With r2SCAN, we obtain for C occupying an interstitial site at the CsCl-type NiAl Σ5 (310)/[001] symmetric tilt grain boundary (1.29 solute atoms per nm²) (remark: not checked against measurements) a lowest segregation energy relative to the same kind of site in bulk NiAl (negative if bound) of -2.00 eV.

With r2SCAN, we obtain for Cu_W substitutional defect in amorphous W4N (mean over sites) (remark: not checked against measurements; a learned potential made the glass) an E_sub with μ_Cu and μ_W set to the bulk elements of 0.59 eV.

Calculations on aluminum at a Σ3 (112)[1-10] symmetrical tilt grain boundary in face-centered cubic copper (substituting for Cu, 1.6 solute atoms per nm²) with r2SCAN yield a min. Al-Cu interatomic distance, d_min of 2.53 Å, a Bader charge of the Al solute of 1.62 e and a Δδ_n (normal expansion, relative to clean GB) of 0.02 Å.

With ωB97M-V//r2SCAN+rVV10, we obtain for the reaction AlMe3 → AlMe2* + Me* (AlMe3 = trimethylaluminium) at a full inhibitor layer of bis(dimethylamino)dimethylsilane (bound by SiMe2(NMe2)2 + H* → SiC4H12N* + C2H7N; 1.8 per nm²) on amorphous Al2O3 with 7.2 OH per nm² (1.11 nm² cell) (remark: not checked against measurements; from a constrained structure, not a true saddle; one patch of a glass that a learned potential made; the slab has a lower form; the true top may be higher) a saddle-point energy relative to the isolated reactants of -0.29 eV, an E_TS − E_IS, with the adsorbed state as initial state (IS) of 1.39 eV and an inhibitor-induced shift in transition-state energy (inhibited minus uninhibited surface, each at its best site) of 0.99 eV.

With PBEsol, we obtain for tetragonal (P42/nmc) ZrO2 co-doped with Al on 6.25% and Ce on 3.12% of the cation sites, with compensating vacancies on 1.56% of the O sites (stress-free, one quasi-random Zr29Al2CeO63 cell) (remark: not checked against measurements; the tetragonal cell is distorted, and is tetragonal only on average) a one third of the trace of the optical dielectric tensor of 5.46.

With r2SCAN, we obtain for an O atom (bonded to 4 In; 3.52 Å from the defect) at interstitial H (charge +1; as a hydroxyl; nearest metals In at 2.9 Å, In at 2.9 Å, In at 2.9 Å, In at 3.1 Å and In at 3.1 Å) in In2O3 (amorphous) (remark: not checked against measurements; a learned potential made the glass; without the cell's charged background, about 0.2 eV higher per unit of positive charge; with the core hole its sign may differ) an O 1s binding energy shift without final-state effects, relative to the O average in the defect-free film of 0.37 eV and a change in the atom's initial-state O 1s binding energy on introducing the defect of 0.04 eV.

With LAK on r2SCAN geometries, we obtain for SiGe (F-43m) with Sb replacing 3.12% of the Si atoms (7.3×10²⁰ cm⁻³) (ordered alloy, periodic array of neutral dopants, at the undoped r2SCAN lattice, no spin-orbit coupling) (remark: the same calculation in HSE06 missed its lab check) a Fermi level with the valence band maximum set to zero of 1.311 eV, an optical (conductivity) effective mass of electrons of 0.383 m_e and an unscreened Drude plasma energy of 1.62 eV.

With r2SCAN+rVV10, we obtain for polar orthorhombic (Pca21) HfO2 with La on 12.5% of the cation sites and Ta on 12.5% of the cation sites (stress-free, one quasi-random Hf24La4Ta4O64 cell) (remark: the polar phase is strongly distorted) an effective coordination number of O of 3.0 and a mean bond length of oxygen atoms of 2.115 Å.

Calculations on interstitial Mn inside the layer in free-standing monolayer 2H-WSe2 with dielectric-dependent range-separated hybrid r2SCAN (remark: the same atoms are lower as another defect; such values missed their lab check) yield a trap level E_t − E_v (+/0) of 0.88 eV, a trap depth E_c − E_t (+/0) of 1.69 eV, an ε(+1/0) vs. vacuum of -4.88 eV, a trap level E_t − E_v (0/-) of 2.02 eV, a trap depth E_c − E_t (0/-) of 0.55 eV and an ε(0/-1) vs. vacuum of -3.74 eV.

With rev-vdW-DF2//r2SCAN+rVV10, we obtain for the reaction [C2H3O2]* + HfI4 → I* + [C2H3O2]HfI3* at a full inhibitor layer of acetic acid (bound by AcOH → C2H3O2* + ½ H2; 7.6 per nm²), less one molecule per cell, on bare Ru(0001) slab (1.57 nm² cell) (remark: not checked against measurements; a higher saddle may lie on the way; the top may be a constrained point on the way into the layer) a saddle-point energy relative to the isolated reactants of 0.23 eV.

With r2SCAN, we obtain for an O atom (bonded to 1 In, 1 Ga and 1 Zn; to 2 In, 1 Ga and 1 Zn without the defect; 3.06 Å from the defect) at an O vacancy (charge +2; the missing O was bonded to 2 In, 1 Ga and 1 Zn; nearest metals Zn at 2.0 Å, Ga at 2.4 Å, In at 2.4 Å, In at 2.4 Å and Zn at 3.2 Å) in amorphous In-Ga-Zn oxide (In:Ga:Zn = 2:1:2) (remark: such values missed their lab check; a learned potential made the glass; includes a lasting rearrangement of the glass) a ¹⁷O quadrupolar coupling constant C_Q of 2.73 MHz and a quadrupole asymmetry parameter η of 0.78.

Calculations on the 18 Ga atoms in amorphous mixed oxide of indium, gallium and zinc in the atomic proportions 1:1:2 (defect-free, quenched sample 6) with r2SCAN (remark: not checked against measurements; a learned potential made the glass) yield an initial-state contribution to the gallium 1s binding-energy shift, averaged over the 16 atoms bonded to 4 O and referenced to the average of all gallium atoms of 0.01 eV.